Within r²SCAN, the fcc Rh(111)/S/fcc Rh(111) junction with 3.6 S atoms per nm² (stack given from the bottom upwards, close-packed rows parallel, two leads in alignment) (remark: this method missed its lab check; an idealized interface; the parted faces rebuild; it has moments that may be an artifact) is found to have a work of separation (at the weakest cut) of 3.34 J/m².
the fcc Cu Σ25(534)[11-2] STGB was studied in RPBE (remark: not checked against measurements), where its work of separation equals 1.81 J/m².
the Σ57 (871)[-111] symmetric tilt grain boundary in fcc Ir was studied in r²SCAN (remark: not checked against measurements), where its work of separation equals 4.72 J/m².
the bcc W symmetric tilt GB (Σ57, rotation axis [1-10], GB plane (445)) was studied in RPBE (remark: not checked against measurements), where its work of separation equals 4.39 J/m².
Within RPBE, bcc-Mo(110)/B/bcc-Mo(110) with an interfacial B areal density of 12.5 nm⁻² (lower layer first, close-packed rows parallel) (remark: the same calculation in r2SCAN missed its lab check; an idealized interface) is found to have a work of separation (at the weakest cut) of 4.56 J/m².
the symmetrical tilt grain boundary (33-68)[1-100] in hcp ruthenium was studied in GGA-PBEsol (remark: not checked against measurements), where its work of separation equals 5.28 J/m².
Within RPBE, the Σ9 (552)/(-1-12)[1-10] asymmetric tilt grain boundary in CsCl-type IrAl (remark: not checked against measurements) is found to have a work of separation of 2.57 J/m².
the Σ5(430)/(100)[001] asymmetric tilt GB in fcc Al was studied in RPBE (remark: not checked against measurements), where its work of separation equals 1.33 J/m².
the Σ15 (5-12)[11-2] symmetric tilt grain boundary in rock-salt MgO was studied in HSE (remark: not checked against measurements), where its work of separation equals 1.62 J/m².